Simulation summary

| Formula | Case | Theory | Remark | Optical (vertical) transition level ε_opt(0→+1) with respect to the valence band maximum of amorphous Si3N4 [eV] | Energy gained by relaxing the defect in charge state +1 from the geometry of charge state 0 [eV] | Mass-weighted structural difference between the equilibrium geometries in charge states +1 and 0 [amu^½ Å] |
|---|---|---|---|---|---|---|
| H interstitial near the amorphous Al2O3/amorphous Si3N4 interface | on the a-Si3N4 side, 2.3 Å from interface 2, bonds: 1 N at charge +1, 1 Al and 1 Si at charge -1 | hybrid DFT (HSE06) | one site in one model; a metastable level; the H stays a proton, with its electrons on the stack's own atoms; this method missed its lab check; includes rebonding | 1.23 | 2.50 | 3.8 |